Q: What does r2SCAN give for AlRhDy4 (#216)?
A: The E_form is -0.57 eV atom⁻¹.

Q: What does PBEsol give for Pt2MgLi (#225)?
A: The E_form is -0.64 eV atom⁻¹.